DFT results

[DFT (r2SCAN)] Mo3Ga2C (space group No. 213): density = 9.11 g/cm³, formation energy with respect to competing phases = 107 meV atom⁻¹, cohesive energy Ec = 5.10 eV per atom, density of states at the Fermi energy = 0.62 per eV per atom
[rev-vdW-DF2] 4Hc-TaSe2 (space group P63mc): density = 8.58 g/cm³, formation energy with respect to competing phases = -56 meV atom⁻¹, density of states at the Fermi energy = 0.87 per eV per atom; vs experiment: TaSe2 (2H, P63/mmc): density = 8.66 g/cm³
[DFT (r2SCAN)] MgZnSiO4 (space group Imma): density = 4.54 g/cm³, formation energy with respect to competing phases = 71 meV atom⁻¹, cohesive energy Ec = 5.33 eV per atom
[DFT (r2SCAN)] Ba6Mg19In4 (space group P1): density = 3.40 g/cm³, formation energy with respect to competing phases = 19 meV atom⁻¹, cohesive energy Ec = 2.08 eV per atom, density of states at the Fermi energy = 0.39 per eV per atom
[DFT (r2SCAN)] Sr2NBr (space group R-3m): density = 4.55 g/cm³, formation energy with respect to competing phases = -109 meV atom⁻¹, cohesive energy Ec = 3.95 eV per atom
[r2SCAN+U] BaLa15Ni8O32 (space group No. 1): density = 6.96 g/cm³, formation energy with respect to competing phases = 7 meV atom⁻¹
[r2SCAN+U] CuMg4O5 (space group No. 87): density = 4.27 g/cm³, formation energy with respect to competing phases = 36 meV atom⁻¹
[DFT (r2SCAN)] Y3ZrO6 (space group No. 148): density = 5.21 g/cm³, formation energy with respect to competing phases = 88 meV atom⁻¹, cohesive energy Ec = 7.19 eV per atom
[DFT (r2SCAN)] Y2NiIr (space group Fm-3m): density = 9.09 g/cm³, formation energy with respect to competing phases = 39 meV atom⁻¹, cohesive energy Ec = 5.64 eV per atom, density of states at the Fermi energy = 0.53 per eV per atom
[r2SCAN+U] Ag3NiF6 (space group No. 14): density = 6.16 g/cm³, formation energy with respect to competing phases = 12 meV atom⁻¹
[DFT (r2SCAN)] BaTb2Ir6 (space group P-3m1): density = 15.86 g/cm³, formation energy with respect to competing phases = 74 meV atom⁻¹, density of states at the Fermi energy = 0.97 per eV per atom
[DFT (r2SCAN)] Zr5Tl6C4 (space group No. 164): density = 9.71 g/cm³, formation energy with respect to competing phases = 42 meV atom⁻¹, cohesive energy Ec = 5.33 eV per atom, density of states at the Fermi energy = 0.32 per eV per atom
[DFT (r2SCAN)] Hf3In2N2 (space group No. 164): density = 11.39 g/cm³, cohesive energy Ec = 5.94 eV per atom, density of states at the Fermi energy = 0.40 per eV per atom
[r2SCAN+U] LiNi16IrO18 (space group No. 149): density = 7.15 g/cm³, formation energy with respect to competing phases = 33 meV atom⁻¹
[DFT (r2SCAN)] body-centered tetragonal zinc monoxide: density = 5.47 g/cm³, formation energy with respect to competing phases = 33 meV atom⁻¹, cohesive energy Ec = 3.76 eV per atom; vs experiment: ZnO (hexagonal, P63mc): cohesive energy = 3.7563 eV per atom (0 K); ZnO (zincite, P63mc): density = 5.66 g/cm³ (293 K)
[r2SCAN+rVV10] RbPtGa2 (space group No. 166): density = 6.04 g/cm³, formation energy with respect to competing phases = 36 meV atom⁻¹, cohesive energy Ec = 3.68 eV per atom, density of states at the Fermi energy = 0.38 per eV per atom
[DFT (r2SCAN)] SnVO2 (space group No. 166): density = 6.19 g/cm³, formation energy with respect to competing phases = 133 meV atom⁻¹, cohesive energy Ec = 5.29 eV per atom, density of states at the Fermi energy = 0.19 per eV per atom
[DFT (r2SCAN)] La2WO6 (space group No. 68): density = 6.84 g/cm³, formation energy with respect to competing phases = 17 meV atom⁻¹, cohesive energy Ec = 6.91 eV per atom
[DFT (r2SCAN)] Sr2Hf6N9 (space group No. 162): density = 9.66 g/cm³, formation energy with respect to competing phases = -3 meV atom⁻¹, cohesive energy Ec = 6.82 eV per atom, density of states at the Fermi energy = 0.16 per eV per atom
[DFT (r2SCAN)] CoCr3N4 (space group No. 123): density = 6.49 g/cm³, cohesive energy Ec = 4.83 eV per atom, density of states at the Fermi energy = 0.314 per eV per atom
[DFT (r2SCAN)] Ca15AgIn31GeO64 (space group No. 160): density = 5.59 g/cm³, formation energy with respect to competing phases = 39 meV atom⁻¹, cohesive energy Ec = 4.80 eV per atom
[DFT (r2SCAN)] PbTeI6 (space group No. 163): density = 4.95 g/cm³, formation energy with respect to competing phases = 6 meV atom⁻¹, cohesive energy Ec = 1.95 eV per atom
[DFT (r2SCAN)] TlMg4In7S16 (space group P2/m): density = 4.28 g/cm³, formation energy with respect to competing phases = 24 meV atom⁻¹, cohesive energy Ec = 3.59 eV per atom
[DFT (r2SCAN)] Eu3GaO (space group Cmcm): density = 7.39 g/cm³, cohesive energy Ec = 3.85 eV per atom, density of states at the Fermi energy = 1.152 per eV per atom